Q: What does transition-state theory on HSE06-D3(BJ)//r2SCAN+rVV10 give for bis(ethylcyclopentadienyl)ruthenium adsorbed on a full inhibitor layer of butanoic acid (bound by nPrCOOH + OH* → C4H7O2* + H2O; 3.4 per nm²), less one molecule per cell, on amorphous SiO2 with 4.1 OH/nm² (1.45 nm² cell) (remark: not checked against measurements; one patch of a glass that a learned potential made; the slab has a lower form; with estimated vibrations)?
A: The Arrhenius activation energy of molecular desorption (250 °C) is 0.68 eV, the log10 of the rate constant of molecular desorption in s⁻¹ (150 °C) is 10.1, the log10 of the rate constant of molecular desorption in s⁻¹ (250 °C) is 11.7 and the log10 of the rate constant of molecular desorption in s⁻¹ (350 °C) is 12.7.

Task: estimate the transition-state theory on optB88-vdW//r2SCAN+rVV10 result for tetrakis(dimethylamido)zirconium adsorbed on a full inhibitor layer of bis(dimethylamino)dimethylsilane (bound by SiMe2(NMe2)2 → SiC4H12N* + C2H6N*; 1.3 per nm²) on bare W(110) surface (1.48 nm² cell) (remark: not checked against measurements; with estimated vibrations).
Answer: Arrhenius activation energy of molecular desorption (250 °C) 0.85 eV, log10 of the rate constant of molecular desorption in s⁻¹ (150 °C) 8.8, log10 of the rate constant of molecular desorption in s⁻¹ (250 °C) 10.8 and log10 of the rate constant of molecular desorption in s⁻¹ (350 °C) 12.1

Task: estimate the ωB97M(2)//PBE0-D3(BJ) result for the gas-phase reaction GeMe3(tBu) → GeHMe3 + Me2C=CH2 (remark: not checked against measurements).
Answer: reaction enthalpy at 298 K 98.9 kJ/mol

Task: estimate the rev-vdW-DF2//r2SCAN+rVV10 result for the reaction CoCp2 → Co(C5H5)* + C5H5* (CoCp2 = bis(cyclopentadienyl)cobalt) on bare Co(0001) (0.84 nm² cell) (remark: r2SCAN+rVV10 missed its lab check on barriers; crowded by its periodic images; from a constrained structure, not a true saddle; the adsorbed molecule has a nearly broken bond).
Answer: activation barrier (from the adsorbed state) 0.56 eV